Calculated properties

r²SCAN predicts that Nb replacing Hf in the TiN(001) / a-HfO₂ / TiN(001) stack with 5.2 O atoms per nm² in excess (2.6 Å from the electrode's outer plane at interface 1, at a site bonded to 1 N + 7 O, 8.6×10¹³ per cm²) (remark: one site in one model) has an electron transfer to the electrode from the defect (QTAIM/Bader), number of electrons of 0.34, a shortest bond length of the Nb atom, to O of 1.870 Å and a niobium Bader charge of 2.82 e.